Simulation summary

[r2SCAN on r2SCAN+rVV10 geometries] dehydrated a-SiO2 surface carrying free OH groups (1.4 per nm²) alongside strained, exposed Si atoms, Si atom (in C3H7Cl2Si; bonded to C and 2 Cl, and to O of the surface) of reacted Si(nPr)Cl3 (split into C3H7Cl2Si (on O) and Cl (on Si)), coverage 0.69 per nm² (remark: one small patch, and a learned potential made the glass; the surface is metastable, as it has a lower form; other products may be lower): Bader charge on Si in the ground state = 2.94 e, net Bader charge of the core-ionized silicon atom, core-hole charge included = 2.41 e, gain in QTAIM electron population of the adsorbate due to the core hole (exaggerates the charge transfer) = 0.22
[transition-state theory on r2SCAN+rVV10] bare Ru(0001), reaction Ru(tmm)(CO)3 → Ru(tmm)(CO)3* (between the inhibitors; Ru(tmm)(CO)3 = tricarbonyl(trimethylenemethane)ruthenium) at a full inhibitor layer of trimethylamine (bound by NMe3 → C3H8N* + ½ H2; 3.2 per nm²), less one molecule per cell,, 1.57 nm² cell, gas at 10 Pa (remark: not checked against measurements; from a constrained structure, not a true saddle; other bonds change too; the top may be a constrained point on the way into the layer; with estimated vibrations): log10 of net reaction events per site per second at 150 °C, disregarding competing reactions = 3.9, log10 of net reaction events per site per second at 250 °C, disregarding competing reactions = 3.1, log10 of net reaction events per site per second at 350 °C, disregarding competing reactions = 2.6
[PBE0-D3(BJ)/SMD//B3LYP-D4 with 12 explicit outer waters] [Hf(OH)2(H2O)6]²⁺ + C2H2O4 = [Hf(C2O4)(H2O)6]²⁺ + 2 H2O (aqueous), ligand, in any protonation state: oxalate (remark: not checked against measurements, and ωB97M-V/SMD's mean absolute error on binding constants is 1.8 log units): common logarithm of the reaction equilibrium constant at 25 °C = 13.8
[scalar-relativistic Hartree-Fock] cesium–lead neutral-atom pair in isolation, lowest electronic state found, head-on collision, by centre-of-mass energy (remark: not checked against measurements): minimum approach distance at an energy of 300 eV = 1.070 Å, minimum approach distance at an energy of 1000 eV = 0.798 Å, minimum approach distance at an energy of 3000 eV = 0.583 Å
[ωB97M-V/SMD//B3LYP-D4] transition state in the aqueous cleavage of the Si-O bond of Si(CH3)3-OSi(OH)3 (a cluster model of a silylated oxide or low-k film) by H3PO4, 3 further explicit waters, etchant at 1 mol/L, direct path with no adduct; at this point: Si-O forms, Si-O breaks and H transfer: Si-O Wiberg bond order (bond to the leaving group) = 0.36, charge of the central Si in Knizia's intrinsic atomic orbital scheme = 1.49 e, IAO charge on the leaving O = -0.95 e, Wiberg bond order (WBO) of the forming silicon–oxygen bond = 0.35
[r2SCAN+rVV10//rev-vdW-DF2] reaction dmap* + CH3OH* → Hdmap* + CH3O* on Ni(111), Hdmap: 1-dimethylamino-2-propanol, dmap: 1-dimethylamino-2-propoxide (remark: not checked against measurements): reaction energy with each species adsorbed separately = 0.42 eV
[DFT-LDA] wurtzite ZnO with Mg on 33.3% of the cation sites, (0001) film at -1% biaxial strain, one quasi-random Zn32Mg16O48 cell (remark: not checked against measurements): ε⊥(0) relative to c at fixed strain = 7.46, static dielectric tensor component ε33 at fixed strain = 8.23
[optB88-vdW//rev-vdW-DF2] bond scission of adsorbed O3 that gives O2* and O* on iridium (111) (remark: the same calculation in rev-vdW-DF2 missed its lab check; it probably has a faster way to split; no saddle, as the path falls straight to the products; the top lies below the separated reactants or products): energy of the highest point on the proposed path relative to the adsorbed reactant = -0.03 eV, highest energy on the proposed pathway, relative to the vapour-phase reactant = -2.76 eV
[r²SCAN] Bi at the Σ3 (111)[1-10] symmetric tilt grain boundary in fcc Cu, substituting for Cu on the boundary plane, one solute atom per 0.66 nm² (remark: this method missed its lab check): energy of the segregated solute minus that of the solute on a substitutional site in bulk Cu = 0.03 eV
[GGA-PBEsol] ferroelectric orthorhombic HfO2, Pd in an interstitial position (Pd_i), in the lowest form on its migration path (remark: not checked against measurements): defect relaxation volume for q = 0 = 14.8 Å³
[PBEsol on rescaled r2SCAN geometries] cubic Al-Sc compound Al3Sc (space group Pm-3m), unsupported Ø 1.3 nm nanowire with [100] axial orientation, made, 32 atoms per repeat, as Al24Sc8: density of states at the Fermi level = 0.347 states/(eV atom)
[ωB97M-V/SMD//B3LYP-D4] Ti–O bond rupture upon HF2⁻ attack on the Ti-silicate model compound Ti(OH)3-OSi(OH)3 in aqueous media, 3 further explicit waters, etchant at 1 mol/L, a path on which the metal first binds the new group (remark: this method missed its lab check; the metal has fewer neighbors than in many solids, so may react far more easily than its film; the metal may hold too few waters; ωB97M-V's barriers on metals are below measured ones; forms with a further bridge, which can be much lower, were left out): Gibbs energy of activation at 25 °C taken as the largest increase from the reactants or any preceding minimum = 55.5 kJ/mol, per-bond log10 TST rate (rate in s⁻¹) for 1 M etchant at T = 25 °C = 3.1
[PBE0-D3(BJ) on r2SCAN+rVV10 geometries] methylated silica glass (SiCOH) with three Si atoms per methyl group (simulation cell Si30C10O55H30), one N2 molecule (remark: not checked against measurements; the glass is a bond-switching model; in some cells a structure isn't fully relaxed): binding energy at the deepest site in the host (free gas as zero, negative if bound, median across 5 cells) = -0.23 eV
[scalar-relativistic ωB97M-V] an isolated pair of neutral As and Cd atoms, lowest electronic state found, head-on collision, by centre-of-mass energy (remark: not checked against measurements): minimum approach distance at an energy of 1 eV = 2.139 Å, minimum approach distance at an energy of 3 eV = 1.918 Å, minimum approach distance at an energy of 10 eV = 1.656 Å, minimum approach distance at an energy of 30 eV = 1.399 Å, minimum approach distance at an energy of 100 eV = 1.125 Å, minimum approach distance at an energy of 300 eV = 0.894 Å
[BEEF-vdW on rev-vdW-DF2 geometries] TiO2(101) (anatase, clean surface), ordered monolayer of the carboxylic acid C9H18O2 (R-COOH → RCOO* + H*, R = octyl, H* on a surface anion), 5.17 molecules per nm², 2 per cell (remark: not checked against measurements): energy change per molecule on reaction of the gas with the uncoated surface (negative if energy is released) = -1.38 eV
[transition-state theory on ωB97M(2)//PBE0-D3(BJ)] gas-phase reaction Mg(NHMe)2 → MgH(NHMe) + HN=CH2 (remark: not checked against measurements; the saddle lies below the separated products): lg(k∞/s⁻¹) at T = 200 °C = -2.5, lg(k∞/s⁻¹) at T = 300 °C = 0.2, lg(k∞/s⁻¹) at T = 400 °C = 2.2
[ωB97M-V/C-PCM//B3LYP-D4] the aqueous oxidation of the Si-Si bond of Si(SiH3)2F-SiH3 (a cluster model of silicon) by H2O2, 3 further explicit waters, etchant at 1 mol/L, multistep oxidation (remark: this method missed its lab check): Gibbs energy change ΔG for forming the prereaction complex from the separated reactants at 25 °C = 26.4 kJ/mol, Gibbs free energy change for forming the intermediate adduct from the separated reactants at 25 °C = 59.0 kJ/mol, relative Gibbs energy of TS2 at 25 °C (forming Si-O, breaking Si-Si and O-O, transferring H, separated reactants = 0) = 84.1 kJ/mol, Gibbs free energy of the product complex relative to the separated reactants at 25 °C = -498.6 kJ/mol
[r²SCAN] Σ3 [1-10] (441)_1/(225)_2 asymmetric tilt boundary in a bcc Mo bicrystal (remark: not checked against measurements): separation work = 4.75 J/m^2
[binary-encounter-Bethe (BEB) theory on Hartree-Fock orbitals with an ωB97M-V threshold] gaseous TiF2, name: titanium difluoride (remark: not checked against measurements; Hartree-Fock's electronic state may differ from DFT's): maximum total ionisation cross section by electron impact = 5.23 Å², electron energy at the ionization cross section maximum = 108 eV
[r2SCAN+rVV10] gaseous bis(ethylcyclopentadienyl)magnesium (Mg(EtCp)2), C atom (bonded to H, 2 C and Mg; C-C 1.42 Å, C-Mg 2.32 Å; one of 4 alike), isolated molecule: bond distance R(C–H) = 1.08 Å
[optB86b-vdW on r2SCAN geometries] TaSi2 (space group P6222), dissolved Mo, rich limits set by the pure elements or spontaneous vacancies, ignoring other compounds (remark: not checked against measurements): Ta-rich equilibrium activation enthalpy of interstitial diffusion, with its most stable site as the zero of energy = 5.76 eV, Si-rich equilibrium activation enthalpy of interstitial diffusion, with its most stable site as the zero of energy = 7.13 eV
[LAK + Boltzmann transport with a constant mean free path] hexagonal Ca-Hg-Pb compound CaHgPb (space group P63/mmc), r2SCAN structure (remark: the same calculation in r2SCAN missed its lab check): effective carrier density derived from the magnitude of the averaged Hall coefficient at 295 K = 1.40 ×10²² cm⁻³, Hall mobility at 295 K divided by the mean free path in nm = 1.99 cm2/V·s
[GGA-PBEsol] 2×1-reconstructed (100) face of silicon with one hydrogen atom chemisorbed on every dimer atom, band of the Si-H stretch of SiH bonded to three Si (one mode per cell) at the reacting site before the step Si-H* + BCl3 → Si-BCl2* + HCl, 1.2 nm² cell (remark: not checked against measurements): IR intensity per cell with the field normal to the surface = 13 km/mol
[PBE0-D3(BJ)//ωB97X-D3(BJ)] gas-phase ion-pair formation e⁻ + Al(EtCp) → Al⁺ + EtCp⁻ + e⁻ (remark: not checked against measurements): thermochemical threshold Eth(0 K) = 8.36 eV
[PBEsol on rescaled r2SCAN geometries] tetragonal molybdenum silicide (MoSi2) (space group I4/mmm), freestanding 0.78 nm thick membrane with (001) surface orientation, made, 6 atomic layers, both faces Si-terminated and cut 1.29 Å above the next Mo layer (remark: this method missed its lab check on elements' work functions): workfunction ϕ = 4.48 eV
[r²SCAN] interstitial N in an amorphous SiO2 stack with Mo(110) electrodes on both sides and 1.8 extra O per nm², in the electrode's outer plane at interface 1, 8.9×10¹³ per cm² (remark: one site in one model; includes a wider rearrangement of the stack; only its sign was checked against measurements): shift of the metal/oxide barrier for electrons (positive toward higher effective work function) = -0.13 eV
[ωB97X-D3(BJ)] gaseous RhH(OAc)2⁻, doublet, anion of: bis(acetato)hydridorhodium: energy of zero-point vibrations = 2.984 eV
[LDA on r2SCAN+rVV10 geometries] short-circuited capacitor of tetragonal P4mm PbTiO3(001) with Co-terminated CoAl(001) electrodes, 17 cation planes thick, ending in PbO, CsCl-type CoAl strained to fit the film, abrupt single-domain model (remark: the same calculation in HSE06 missed its lab check; sensitive to spin; carriers spilled into the film in r2SCAN+rVV10, so barriers and fields reflect a pinned band edge, not the interface): electron injection barrier at the electrode from which the polarization points away = 0.53 eV, EC − EF at the interface that the polarisation points towards = -0.19 eV, hole barrier Φh at the interface with negative bound polarization charge = 1.09 eV, EF − EV at the interface that the polarisation points towards = 1.81 eV
[r2SCAN-D4/SMD//B3LYP-D4] rupture of the Si–N linkage upon HF2⁻ attack on SiF3–NHSiH3 (a molecular model of silicon nitride) in aqueous media, 3 further explicit waters, etchant at 1 mol/L, associative path (remark: this method missed its lab check): Gibbs energy change ΔG for forming the prereaction complex from the separated reactants at 25 °C = 18.0 kJ/mol, ΔG for forming the first intermediate, an adduct, from the separate reactants at 25 °C = -22.8 kJ/mol, Gibbs free energy change from the separated reactants to the second intermediate, an adduct, at 25 °C = -12.9 kJ/mol, ΔG‡ for Si-O bond formation via TS3 measured from the separated reactants at 25 °C = -8.4 kJ/mol, Gibbs free energy change for forming the third intermediate (adduct) from the isolated reactants at 25 °C = -59.3 kJ/mol, relative Gibbs free energy of transition state 4 at 25 °C (Si–N bond cleavage and H transfer, separated reactants = 0) = -34.8 kJ/mol
[HISS] interstitial-type H defect near the boundary of non-crystalline HfO2 on non-crystalline InGa3Zn2O8, 1.1 Å into the amorphous InGa3Zn2O8 from interface 1, bonded to 1 O at charge +1, bonded to 2 Zn at charge -1 (remark: one site in one model; one charge is only metastable; the glass itself may hold the carrier; the same calculation in HSE06 missed its lab check): Fermi level above the amorphous InGa3Zn2O8 VBM at which charge states +1 and -1 have equal formation energy = 4.53 eV
[HSE06 on r2SCAN geometries] P-substituted 3C-SiC (F-43m, 1.56% of the Si sublattice, dopant concentration 7.6×10²⁰ cm⁻³), periodic array of neutral dopants, at the undoped r2SCAN lattice, no spin-orbit coupling (remark: this method missed its lab check): EF − E_VBM = 2.613 eV, optical effective mass of electrons m*_opt = 0.335 m_e, unscreened plasma frequency = 1.76 eV
[scalar-relativistic r2SCAN] an isolated pair of neutral Mn and Ge atoms, lowest electronic state found, relative to the separate atoms (remark: not checked against measurements): V(r = 2 Å) = -1.535 eV, V(r = 2.2 Å) = -2.205 eV